Calculations on the reaction MoOCl3* → MoCl3* + O* on Mo(110) precovered with 10.7 NH per nm² (1.12 nm² cell) with harmonic transition-state theory on optB88-vdW//rev-vdW-DF2 (remark: the same calculation in rev-vdW-DF2 missed its lab check on clean surfaces' barriers; the layer rearranges into a higher form than its reference, and a lower one may exist; may be too fast, as any rise to the separated fragments isn't counted; further bonds break past the saddle) yield a log10 of the reactive sticking probability at 300 °C, assuming no blocking by the layer of 0.0.

With harmonic transition-state theory on RPBE//rev-vdW-DF2, we obtain for the elementary step Si2H6* → SiH3SiH2* + H* on the Ru(10-15) surface precovered by 2.4 Me-amd nm⁻² (1.69 nm² cell, Me-amd: N,N'-dimethylacetamidinate) (remark: any barrier to entering the layer is left out) a log10 of the reactive sticking probability at 300 °C, assuming no blocking by the layer of 0.0.

With harmonic transition-state theory on rev-vdW-DF2, we obtain for the reaction Ir(EtCp)(chd)* → Ir(cyclo[CH2CHCHCHCHCH])(EtCp)* + H* on Ir(111) precovered with 1.2 (EtCp) per nm² (1.61 nm² cell, chd: 1,3-cyclohexadiene) (remark: this method missed its lab check on clean surfaces' barriers; any barrier to entering the layer is left out; may be too fast, as any rise to the separated fragments isn't counted) a log10 of the reactive sticking probability at 300 °C, assuming no blocking by the layer of -1.3.

With harmonic transition-state theory on r²SCAN+rVV10//rev-vdW-DF2, we obtain for the reaction Rh(EtCp)(CO)2* → Rh(EtCp)(CO)* + CO* on Rh(111) precovered with 7.6 CO per nm² (1.57 nm² cell) (remark: the same calculation in rev-vdW-DF2 missed its lab check on clean surfaces' barriers; any barrier to entering the layer is left out; the slab's lower magnetic state isn't used; may be too fast, as any rise to the separated fragments isn't counted) a log10 of the reactive sticking probability at 300 °C, assuming no blocking by the layer of 0.0.